Calculated properties

Calculations on W substituting for Nb (site 1 of 3) in Ta5Nb3C4 [Cm] (11.1% W) with vdW-DF3-opt2 yield a density of states within about 0.4 eV of the Fermi level of 0.345 states/eV per atom.